Q: What does r²SCAN give for YSiGeNbO8 (I-4m2)?
A: The harmonic mean of the directional hole effective masses is 3.131 m0.